Simulation summary

[HSE06] hexagonal HgP2 in P63/mmc, Ag_Hg, doped with 25% silver: calculated HOMO-LUMO gap = 0.000 eV
[HSE06] orthorhombic Sn2RbCl5 in Fmmm, Sb_Sn, 1 out of 8: calculated HOMO-LUMO gap = 1.716 eV, total spin moment per cell = 1 μ_B, highest spin moment of any atom = 0.604 μ_B
[LDA] Sr2ZnPBi in P-1: calculated HOMO-LUMO gap = 0.146 eV
[r2SCAN] monoclinic ordered In0.6Ga0.4Sb in Cm, neutral V_Sb (next to 1 Ga and 3 In), 30-site supercell: calculated HOMO-LUMO gap = 0.000 eV
[MVS] keatite (silica), Ga_Si (site 1 of 2), 1 out of 12 (remark: doubtful): calculated HOMO-LUMO gap = 0.042 eV
[LDA] trigonal Al3PAsSb in P3m1, neutral V_As (site 1 of 2), 48-site supercell: calculated HOMO-LUMO gap = 0.000 eV
[r2SCAN+rVV10] tetragonal ordered Cd0.5Hg0.5Te in I-42d, Ga_Cd, 1 out of 8: calculated HOMO-LUMO gap = 0.000 eV
[HSE06] trigonal In2NP in P3m1, neutral H_i, 32-site supercell: calculated HOMO-LUMO gap = 0.000 eV
[DD-r2SCANH] alpha-strontium metatantalate, As_O (site 2 of 4), 1 out of 24: calculated HOMO-LUMO gap = 2.510 eV, total spin moment per cell = 1 μ_B, highest spin moment of any atom = 0.426 μ_B
[HSE06] orthorhombic PdZrSi in Pnma, Y_Zr, 1 out of 8: calculated HOMO-LUMO gap = 0.000 eV
[MS1] tetragonal ordered Hf0.5Ti0.5Zn in P4/mmm, W_Ti, 1 out of 8: calculated HOMO-LUMO gap = 0.000 eV
[MS1] FeSi-type ruthenium monosilicide, Se_Ru, 1 out of 16: calculated HOMO-LUMO gap = 0.000 eV
[HSE06] tetragonal Sn6SiO8 in I-4m2, Zr_Sn, 1 out of 12: calculated HOMO-LUMO gap = 0.000 eV, highest spin moment of any atom = 0.000 μ_B
[HSE06] trigonal ordered GaP0.5Sb0.5 in P3m1, Sn_Sb (site 2 of 2), 1 out of 8: calculated HOMO-LUMO gap = 0.000 eV
[HSE06] Ga6Al2NP7 in R3m, Se substituting for P (site 3 of 7), 1 in 21: calculated HOMO-LUMO gap = 0.000 eV
[HSE06] chalcopyrite magnesium germanium arsenide, Ta_Ge, 1 out of 8: calculated HOMO-LUMO gap = 0.774 eV, total spin moment per cell = 1 μ_B, highest spin moment of any atom = 0.585 μ_B